Computed values

DFT-PBEsol predicts that tetragonal Ca3Ti2O7 [I4/mmm] has an elastic stiffness c33 of 296.9 GPa, an elastic stiffness c44 of 82.46 GPa, a Poisson's ratio ν_H in the Hill approximation of 0.262, a speed of sound (longitudinal, polycrystalline) of 8.663 km/s, a v_t (polycrystal) of 4.918 km/s and a θ_D from elastic constants of 713.2 K.
DFT-r2SCAN predicts that hexagonal Lu4SnC2As [P-6m2] has an elastic stiffness c33 of 211.2 GPa, an elastic stiffness c44 of 67.35 GPa, a Poisson's ratio ν_H in the Hill approximation of 0.223, a speed of sound (longitudinal, polycrystalline) of 4.332 km/s, a v_t (polycrystal) of 2.587 km/s and a θ_D from elastic constants of 316.5 K.
GAM gives tetragonal Ta2Mo [P4/nmm] an elastic stiffness c33 of 312.3 GPa, an elastic stiffness c44 of 127.4 GPa, a Poisson's ratio ν_H in the Hill approximation of 0.292, a speed of sound (longitudinal, polycrystalline) of 4.958 km/s, a v_t (polycrystal) of 2.688 km/s and a θ_D from elastic constants of 344.9 K.
rVV10 predicts that hexagonal MoSnS2Se2 [P-6m2] (remark: doubtful: it relaxed to a cell whose proportions differ from the given one's by over 8%) has an elastic stiffness c33 of 51.82 GPa, an elastic stiffness c44 of 2.11 GPa and a Poisson's ratio ν_H in the Hill approximation of 0.386.
DFT-HSE06 predicts that rhombohedral Zr2RuAl3 [R-3m] has an elastic stiffness c33 of 289.8 GPa, an elastic stiffness c44 of 100.5 GPa, a Poisson's ratio ν_H in the Hill approximation of 0.251, a speed of sound (longitudinal, polycrystalline) of 6.690 km/s, a v_t (polycrystal) of 3.856 km/s and a θ_D from elastic constants of 496.0 K.
DFT (LDA) predicts that rhombohedral CsAsSTe [R3m] has an elastic stiffness c33 of 82.86 GPa, an elastic stiffness c44 of 24.52 GPa, a Poisson's ratio ν_H in the Hill approximation of 0.276, a speed of sound (longitudinal, polycrystalline) of 3.672 km/s, a v_t (polycrystal) of 2.042 km/s and a θ_D from elastic constants of 220.5 K.
DFT-PBEsol predicts that tetragonal Ba2PtAgN [P4/mmm] has an elastic stiffness c33 of 261.5 GPa, an elastic stiffness c44 of 21.68 GPa, an isotropically averaged Drude plasma energy of 3.861 eV, an unscreened plasma energy in the basal plane of 3.315 eV, a c-axis Drude plasma frequency of 4.769 eV and an orientation-averaged ρλ product of 21.34 10⁻¹⁶ Ω m².
DFT-PBEsol predicts that hexagonal Mg3Y3CuSi2 [P-62m] has an elastic stiffness c33 of 113.7 GPa, an elastic stiffness c44 of 76.05 GPa, a Poisson's ratio ν_H in the Hill approximation of 0.210, a speed of sound (longitudinal, polycrystalline) of 5.966 km/s, a v_t (polycrystal) of 3.614 km/s and a θ_D from elastic constants of 433.5 K.
DFT-PBEsol predicts that MgLi2SnSe4 [I-4] has an elastic stiffness c33 of 43.47 GPa, an elastic stiffness c44 of 18.56 GPa, a largest normal-mode wavenumber at the simulation cell's Brillouin-zone center of 349.0 1/cm, a Poisson's ratio ν_H in the Hill approximation of 0.334, a speed of sound (longitudinal, polycrystalline) of 3.527 km/s and a v_t (polycrystal) of 1.761 km/s.
DFT-PBEsol gives WPt8 [I4/mmm] an elastic stiffness c33 of 396.4 GPa, an elastic stiffness c44 of 123.5 GPa, a Poisson's ratio ν_H in the Hill approximation of 0.351, a speed of sound (longitudinal, polycrystalline) of 4.457 km/s, a v_t (polycrystal) of 2.136 km/s and a θ_D from elastic constants of 289.8 K.
DFT-PBEsol gives rhombohedral PbWF6 [R-3] an elastic stiffness c33 of 24.42 GPa, an elastic stiffness c44 of 14.43 GPa, a Poisson's ratio ν_H in the Hill approximation of 0.207, a speed of sound (longitudinal, polycrystalline) of 1.452 km/s, a v_t (polycrystal) of 0.883 km/s and a θ_D from elastic constants of 111.2 K.
DFT-PBEsol predicts that tetragonal TiRh4Zn2Ge [P4/mmm] has an elastic stiffness c33 of 265.3 GPa, an elastic stiffness c44 of 98.60 GPa, a Poisson's ratio ν_H in the Hill approximation of 0.338, a speed of sound (longitudinal, polycrystalline) of 5.617 km/s, a v_t (polycrystal) of 2.780 km/s and a θ_D from elastic constants of 390.9 K.